Computed values

formula	system	theory	remark	I_IR per cell (E ⊥ surface) [km/mol]
alpha-cristobalite SiO₂ (101) surface carrying 4.9 × 10¹⁴ single silanols/cm²	band of the bend of CH bonded to two C and Mg (the 3rd highest in wavenumber of 4 such; 2 modes per cell) at the reacting site after the step O-SiMe3* + MgCp2 → O-Mg(C5H5)* + Si(C5H5)Me3 (earlier: SiMe3(NMe2) binds at O-H and loses NMe2 as HNMe2), in-plane cell area of 1.6 nm²	r²SCAN+rVV10	not checked against measurements; the product may have lower forms	4.3